Simulation summary

With DFT (PBE), we obtain for paraelectric LiNbO₃ a calculated lowest direct bandgap of 2.604 eV. As measured, LiNbO3 (R3c) has a smallest direct gap of 4.3 eV (single crystal, 298 K, direct transition).
Calculations on α-ScHO2 (Pnma) with PBE0 yield a calculated lowest direct bandgap of 7.356 eV.
With WC, we obtain for KNbO₃ (Pm3̄m, #221) ((110)-plane biaxial strain: -2.25%) a calculated lowest direct bandgap of 2.042 eV.
Calculations on hexagonal La2O3 (P-3m1) (-1% uniaxial strain along [0001]) with PBE+D3(BJ) yield a calculated lowest direct bandgap of 3.982 eV. Experimentally, La2O3 (C-form, Ia-3) has an optical gap of 5.6 eV (film, onset of strong absorption, UV absorption edge).
With HSE06@PBE, we obtain for zinc-blende ZnSe (F-43m) (-3% biaxial strain in the (001) plane) a calculated lowest direct bandgap of 2.403 eV. As measured, unstrained ZnSe (F-43m) has a band gap of 2.69 eV.
With DFT (PBEsol), we obtain for Tl₃SbTe₃ (R3m, #160) (under +4.5% shear between [11̄00] and [0001]) a calculated lowest direct bandgap of 0.619 eV.
Calculations on ScLuSi₂O₇ (C2, #5) with DFT (PBE) yield a calculated lowest direct bandgap of 4.863 eV.
With PW91, we obtain for Al₂TaNbO₈ (Cm, #8) (-4.5% [010] uniaxial strain) a calculated lowest direct bandgap of 3.843 eV.
With HSE06 hybrid DFT, we obtain for cubic GeTe (Fm3̄m, #225) (remark: doubtful: the step to a band edge, which was taken from another method's bands, may not hold here) a calculated lowest direct bandgap of 0.508 eV.
With GW (G0W0@LDA), we obtain for LiBSe₂ (P3m1, #156) ((0001)-plane biaxial strain: -1.5%) (remark: doubtful: the step to a band edge, which was taken from another method's bands, may not hold here) a calculated lowest direct bandgap of 0.669 eV.
With TASK, we obtain for 2H-SnS₂ (P3̄m1, #164) ((0001)-plane biaxial strain: +1.2%) a calculated lowest direct bandgap of 2.500 eV. In experiments on unstrained SnS2 (CdI2 type, P-3m1), the smallest direct gap is 2.88 eV (single crystal, forbidden direct transitions, optical absorption).
Calculations on Zr3SiO8 (P-43m) (+3.6% uniaxial strain along [110], other dimensions held) with DFT (PBE) yield a calculated lowest direct bandgap of 3.591 eV.
Calculations on Ag₂TaNbO₆ (R3, #146) (under biaxial strain of +4.5% in the (0001) plane, other dimensions fixed) with revTPSS yield a calculated lowest direct bandgap of 2.085 eV.
Calculations on Al₂PAs (P3m1, #156) (-1% [0001] uniaxial strain) with HSE06@PBE yield a calculated lowest direct bandgap of 2.623 eV.
With HSEsol, we obtain for 2H-CuInO2 (P63/mmc) (-3% biaxial strain in the (0001) plane) a calculated lowest direct bandgap of 2.651 eV.
With DFT (PBE), we obtain for SnSiO₄ (Pmmm, #47) (P = 5 GPa) a calculated lowest direct bandgap of 1.892 eV.